Calculated properties

Crystal	Space group	System	Functional	Energy relative to the unstrained cell [meV/atom]	Mean in-plane stress, positive in tension [GPa]
AgNiTi$_{4}$	P4/mmm	+2% biaxial strain parallel to (110)	EAM (force field)	4.848	2.211